First-principles data

reaction Ni(EtCp)2* → Ni(EtCp)* + (EtCp)* on Al-terminated NiAl(100) / harmonic transition-state theory on optB88-vdW//rev-vdW-DF2 (remark: the same calculation in rev-vdW-DF2 missed its lab check on barriers; DFT didn't follow the whole path) / log₁₀ of the forward rate constant kf (s⁻¹) at 200 °C: 10.6 / log₁₀ of the forward rate constant kf (s⁻¹) at 300 °C: 11.1 / log₁₀ of the forward rate constant kf (s⁻¹) at 400 °C: 11.4 / log10 of the reverse rate coefficient in s⁻¹ per surface site at 300 °C, for unit coverages of the reacting species: -20.5 / log10 γ at 300 °C, γ = reaction probability per gas-surface collision: 0.0
HZO (HfZrO4) (space group Pc), Ti_Hf-H_i pair, polar orthorhombic phase, Hf and Zr in alternate (001) planes, charge -2, spin 1/2, about C1 symmetry, nucleus: O with 2 Zr at 2.10 to 2.22 Å, 1 Ti at 2.14 Å and 1 Hf at 2.25 Å, 2.14 Å from the atom with the most spin / HSE06 / ¹⁷O A_iso: 2.56 MHz / axial component of the ¹⁷O hyperfine tensor, (A∥ − A_iso)/2: -1.19 MHz / ¹⁷O CQ: -1.63 MHz / asymmetry parameter of the electric-field-gradient (EFG) tensor: 0.11 / net spin within the atom's Voronoi cell: 0.006 electrons / site-projected net spin of p character (PAW sphere): -0.004 electrons
freestanding (0001)-oriented film of wurtzite GaN (P63mc, 7 cation layers thick), 2×2 lateral cell, 3 adsorbed OH⁻ on the positive polar face and 3 H⁺ on the negative one, 1 Sc on Ga sites per 35 Å² in the first cation layer of the negative face / r²SCAN on r²SCAN+rVV10 geometries (remark: the same calculation in r2SCAN+rVV10 missed its lab check) / E_seg relative to the middle of the film (negative means favorable): 0.062 eV per Sc
hydrogen-terminated 4H-SiC(11-20) surface, reaction SiH2Cl2(g) + H* → SiH2Cl* + HCl(g) (exchange with a surface group; the molecule's Si atom gives one of its own H atoms to the leaving group, and takes the surface's) at a surface Si atom, computational cell spanning 1.07 nm^2 / HSE06-D3(BJ)//r²SCAN+rVV10 with a CCSD(T) cluster correction (remark: not checked against measurements; a lower path may exist) / ΔE‡ relative to the adsorbed reactants: 2.90 eV / E(TS) − E(separated reactants): 2.51 eV / ΔE‡_rev (adsorbed products → TS): 1.97 eV / overall energy barrier including desorption (largest rise from any state to a subsequent one): 2.90 eV
Au_3/(2×1)-O/Mo(110) (θ_O = 0.5 ML, O at 3-fold hollow sites), putative global minimum, unreacted with the surface / PBEsol (remark: the same calculation in r2SCAN+rVV10 missed its lab check) / −E_form per atom of the adsorbed cluster, relative to isolated adatoms (positive = stable): 0.20 eV / binding energy of one atom to the rest of the adsorbed cluster, relative to an isolated adatom (positive if bound): 0.37 eV / formation energy per atom with respect to bulk metal: 0.29 eV / average binding energy per atom of the supported cluster, free-atom reference (positive = bound): 3.45 eV
amorphous MgSiO3, reaction Mg-O + NH3 → Mg-NH2 + H-O of one molecule with one Mg-O bond, at one 2.19 Å bond picked as typical, with the attacked Mg bonded to 6 O, and the leaving O to 1 Si and 3 Mg at angles of 90°, 90° and 99° to the bond / rev-vdW-DF2 on r²SCAN+rVV10 geometries (remark: barely checked against measurements; a learned potential made the glass; other bonds change too; probably about 0.2 eV too low, to judge by coupled cluster on molecules; the search is unsure in glasses with a metal; includes the molecule's move from another atom, where it may react more easily; leaves out any barrier to the bond's final parting; a higher saddle may lie on the way) / barrier to reaction from the molecule's energetically most favourable state beside the bond: 2.75 eV
the gas-phase dissociative ionization e⁻ + TeMe(OSiMe3) → Te(OSiMe3) + CH3⁺ + 2 e⁻ / r²SCAN-D4//ωB97X-D3(BJ) (remark: not checked against measurements) / thermochemical threshold Eth(0 K): 12.19 eV
α-cristobalite SiO2(101) with 4.9 single silanols per nm², O atom (in C4H10AlO3; bonded to O and C) of the adsorbed product of the step O-AlEt2* + O3 → O-AlEt(OOOEt)* (earlier: AlEt3 monomer binds at O-H and loses Et as C2H6), coverage 0.61 per nm² / PBEsol ΔSCF on r²SCAN+rVV10 geometries (remark: its lab check passed, but had no case like this; the product may have lower forms) / binding energy Eb of the oxygen 1s level with respect to the vacuum level of the surface without adsorbates (calibrated to one measured line): 538.78 eV / EB(O 1s) − EB(substrate O 1s): 0.84 eV
third transition state (TS3) on the pathway in which HF2⁻ attacks SiH2(GeH3)-GeH3 (a cluster representing SiGe) in water and cleaves its Si–Ge bond, 2 further explicit waters, etchant at 1 mol/L, associative path; at this point: Si-F forms and 2 H transfers / ωB97M-V/SMD//B3LYP-D4 / q_IAO(central Si): 0.95 e / leaving-germanium IAO charge: -0.30 e / Wiberg index of the developing Si···F bond: 0.20
gaseous LaCl3(py), name: trichloro(pyridine)lanthanum / G0W0@ωB97X-D3(BJ)//ωB97X-D3(BJ) (remark: not checked against measurements) / EB of occupied level 7 (numbered from the HOMO, degenerate levels grouped): 14.4 eV / EB of occupied level 8 (numbered from the HOMO, degenerate levels grouped): 15.2 eV / EB of occupied level 9 (numbered from the HOMO, degenerate levels grouped): 15.6 eV / EB of occupied level 10 (numbered from the HOMO, degenerate levels grouped): 16.2 eV / EB of occupied level 11 (numbered from the HOMO, degenerate levels grouped): 17.4 eV / EB of occupied level 12 (numbered from the HOMO, degenerate levels grouped): 17.6 eV
diffusion of the pair of substitutional P and a vacancy on Si sites along the (114)[1-10] symmetric tilt grain boundary in C11b MoSi2 / r²SCAN (remark: not checked against measurements) / migration energy along [1-10]: 1.66 eV / migration energy along [22-1]: 2.80 eV / excess migration barrier over bulk for the easiest direction: 0.80 eV / migration barrier in the easiest direction minus the bulk's, plus the segregation energy: -1.19 eV
Ni2Al3 (space group P-3m1), Mo_Al, lowest-energy inequivalent site, rich limits bounded by the elemental phases or spontaneous vacancy formation, competing compounds not considered / optB86b-vdW on r²SCAN geometries (remark: not checked against measurements) / solution energy of Mo under Ni-rich conditions, relative to bulk Mo: 1.36 eV / solution energy of Mo under Al-rich conditions, relative to bulk Mo: 2.38 eV